DFT results

HfZrTaTe6 (R3)
functional: GGA-PBEsol
remark: doubtful: it includes the strain energy of another functional's geometry
energy of formation: -0.7 eV/atom

Al7Fe2Mn2 (C2/m, monoclinic)
functional: PBEsol+DMFT
largest lasting moment of a d shell in the paramagnet: 1.785 μB
largest instantaneous moment of a d shell: 2.508 μB